Benchmark for BaNd2S4 (Pnma)

Density
- calculated, r2SCAN meta-GGA: 4.75 g/cm³
- calculated, r2SCAN+rVV10: 4.91 g/cm³
- calculated, HSE06 hybrid DFT: 4.77 g/cm³
- experiment: 4.83 g/cm³ (CaFe2O4 type, X-ray density)